DFT results

1. Ca-Pt-Sn compound CaPtSn$_{2}$ [P2$_{1}$/m, #11]: DFT (r2SCAN) shortest Pt–Sn bond length 2.62 angstrom, shortest Ca–Sn bond length 3.35 angstrom
2. BaAu$_{2}$BiP (barium gold bismuth phosphide) [P2$_{1}$/m, #11]: r2SCAN+rVV10 calculated E$_{gap}$ 0.00 eV
3. antiperovskite MgCo3C [Pm-3m]: DFT (r2SCAN) log-log slope of magnetic moment versus volume 2.14, bulk modulus under hydrostatic loading 180 GPa
4. Sr-Hf-Zn compound SrHfZn$_{4}$ [P6/mmm, #191]: DFT (r2SCAN) volume per atom 20.4 Å³ per atom
5. Sr4Mg3F14 [P-62m]: DFT (r2SCAN) incompressibility 79 GPa
6. Zn-In-Ga compound Zn$_{3}$In$_{2}$Ga$_{4}$ [Fmmm, #69]: DFT (r2SCAN) magnitude of the Ga quadrupole coupling constant 17.3 MHz, highest zero-field quadrupole resonance frequency of the Ga nuclei 9.32 MHz
7. RbYZnSe$_{3}$ (rubidium yttrium zinc selenide) [Cmcm, #63]: r2SCAN+rVV10 volume per atom 28.0 Å³ per atom
8. Rb$_{3}$RhO$_{3}$ (rubidium rhodium oxide) [Cmcm, #63]: DFT (r2SCAN) rubidium 4p occupation number per atom 5.9, barycentre of the filled part of the Rb 4p band referenced to the valence band edge E$_{v}$ -11.67 eV, rhodium 4d occupation number per atom 7.4, barycentre of the filled part of the Rh 4d band referenced to the valence band edge E$_{v}$ -3.04 eV, oxygen 2p occupation number per atom 5.0, barycentre of the filled part of the O 2p band referenced to the valence band edge E$_{v}$ -3.70 eV
9. LaMgIrZn2 [Imm2]: DFT (r2SCAN) imaginary part of the dielectric constant due to interband transitions at 3 eV 13, imaginary part of the dielectric constant due to interband transitions at 5 eV 5.8
10. Cl$_{2}$EuF$_{12}$Ra$_{6}$ [P$\bar{6}$, #174]: DFT (r2SCAN) opposite-spin valence band edge below the VBM 5.38 eV, CBM offset between the two spin channels 0.07 eV
11. Fe2PdO5 [C2/c]: r2SCAN+U shifted to the HSE06 gap n (λ = 589 nm, E nearly ⊥ bc) 2.95, principal refractive index at 589 nm (axis inclined 4° to c) 3.05, index of refraction for b-polarized light (589 nm) 3.29
12. Ca-Cu-Zn compound CaCu$_{9}$Zn$_{2}$ [I4$_{1}$/amd, #141]: DFT (r2SCAN) ratio of absorption cross-section to particle volume for a small sphere suspended in water at wavelengths of 400 to 700 nm 23 μm²/μm³, ratio of absorption cross-section to particle volume for a small sphere suspended in water at wavelengths of 700 to 1350 nm 1.6 μm²/μm³
13. LaYAgAl [F-43m]: DFT (r2SCAN) ω$_{p}$ 2.12 eV, root mean square (RMS) electron velocity on the Fermi surface 2.20 ×10⁵ m/s, ρ$_{0λ}$ product 27.8 ×10⁻¹⁶ Ω m²
14. Cr$_{2}$IrB$_{2}$ (chromium iridium boride) [Pnnm, #58]: DFT (r2SCAN) net magnetic moment μ 0.00 μB per atom
15. pyrochlore Eu$_{2}$O$_{7}$Tc$_{2}$: DFT (r2SCAN) formation energy -2.46 eV atom⁻¹
16. Mg$_{3}$Pt$_{4}$Si$_{2}$ (magnesium platinum silicide) [C2/m, #12]: DFT (r2SCAN) unscreened Drude ħω_p 5.59 eV, minimum Drude plasma frequency over polarization directions 4.64 eV, lowest bulk plasmon energy 17.25 eV, localized surface plasmon resonance quality factor −ε$_{1}$/ε$_{2}$ at 633 nm 0.56, opaque-surface solar absorptance α$_{sol}$ 32 %, visible transmittance T$_{vis}$ at a film thickness of 10 nm 27 %
17. Ba$_{2}$CuZnO$_{4}$ (barium copper zinc oxide) [P4/mmm, #123]: r2SCAN+U oxygen 2p occupation number per atom 5.3, barycentre of the filled part of the O 2p band referenced to the valence band edge E$_{v}$ -2.59 eV
18. Sr-Pt-Cu-Ga compound Sr$_{2}$Pt$_{3}$CuGa$_{4}$ [P$\bar{4}$m2, #115]: DFT (r2SCAN) imaginary part of the dielectric constant due to interband transitions at 0.5 eV 81, imaginary part of the dielectric constant due to interband transitions at 0.75 eV 61, imaginary part of the dielectric constant due to interband transitions at 1 eV 37, imaginary part of the dielectric constant due to interband transitions at 1.25 eV 28, imaginary part of the dielectric constant due to interband transitions at 1.5 eV 20, imaginary part of the dielectric constant due to interband transitions at 2 eV 13
19. NaLiSnO$_{3}$ (sodium lithium tin oxide) [C2/m, #12]: DFT (r2SCAN) ΔE(VB1–VB2) 0.00 eV
20. CoSb$_{3}$ skutterudite: DFT (r2SCAN) m*$_{DOS}$ (electrons) 1.1 m₀, effective density of states in the conduction band at 300 K 3e+19 cm⁻³, spacing of the two lowest CBs 0.00 eV, hole effective mass 0.13 m₀, effective hole mass for density of states calculations 0.11 m₀, effective density of states for holes at T = 300 K 9.4e+17 cm⁻³ [experimental value: hole mass 0.071 m_e (skutterudite, single crystal, 1e+17 carriers per cm³, p-type, non-parabolic Kane band analysis, rises with carrier concentration, Seebeck and Hall)]
21. Rb$_{2}$BiPaO$_{6}$ (rubidium bismuth protactinium oxide) [Fm$\bar{3}$m, #225]: hybrid DFT (HSE06) calculated E$_{gap}$ 2.84 eV
22. FeNb2O6 [P42/mnm]: r2SCAN+U shortest Nb–O bond length 1.97 angstrom, shortest Fe–O bond length 2.10 angstrom
23. Sc$_{3}$MnIn$_{3}$Ge$_{2}$ (scandium manganese indium germanide) [P$\bar{6}$2m, #189]: DFT (r2SCAN) magnitude of the Mn quadrupole coupling constant 12.8 MHz, highest zero-field quadrupole resonance frequency of the Mn nuclei 3.85 MHz, principal EFG component V$_{zz}$ at the In site -10.2 ×10²¹ V/m², asymmetry parameter η of the In EFG tensor 0.41, magnitude of the In quadrupole coupling constant 191 MHz, highest zero-field quadrupole resonance frequency of the In nuclei 31.4 MHz
24. LaPt2GaSi [P4/nmm]: DFT (r2SCAN) ω$_{p}$ 4.28 eV, root mean square (RMS) electron velocity on the Fermi surface 5.14 ×10⁵ m/s, ρ$_{0λ}$ product 14.4 ×10⁻¹⁶ Ω m², minimum unscreened plasma frequency 1.96 eV, largest intraband plasma frequency 5.06 eV, ρλ product along the best axis 10.4 ×10⁻¹⁶ Ω m²